ZnGeSn₂N₄ in I4̄, biaxially strained by -0.8% in the (001) plane / PBE / computed energy band gap 0.00 eV